1. CdHgZnSe3 [Pmm2]: PET-OMat-S (machine-learned potential) volume per atom 28 Å³/atom
2. SrCa2Te3 [P-3m1]: GAM m_e* 0.40 mₑ
3. MoNiGe [Imma]: PBEsol bulk modulus 237 GPa
4. InGa4N2As3 [R3m]: PBEsol volume per atom 19 Å³/atom
5. o-HfO2 [Pca21], +0.5% axial strain in the [100] direction: r²SCAN maximum distance from O to its first-shell neighbors 2.256 Å, strain averaged over the two transverse directions -0.115 %
6. GaAlNSb [Cc]: DD-RSH-CAM calculated energy gap 0.8 eV
7. SnSi4O9 [C2]: PBEsol max. Γ phonon freq. (computed cell) 1067 1/cm
8. BaCO3 [R3m], ε_biax = -1% in the (0001) plane: MACE-MPA-0+D3(BJ) (machine-learned potential) E_strain 1.066 meV/atom, average in-plane normal stress (+ tensile, − compressive) -1.107 GPa
9. V3Mo3Ni2 [R32]: r²SCAN DOS near E_F (about ±0.4 eV) 1.041 states/eV per atom, spin polarization around the Fermi energy 9.02 %, highest spin magnetic moment among all atomic sites 0.533 μ_B
10. Ga5AlP2As4 [R3]: HSE06 calculated energy gap 1.6 eV
11. YLuH4S4Cl2 [Pm]: PET-MAD-S 1.6 (machine-learned potential) elastic Debye temperature θ_D 236.0 K
12. Cu2AuSn2 [P3m1]: r2SCAN+SOC E_f 0.1 eV per atom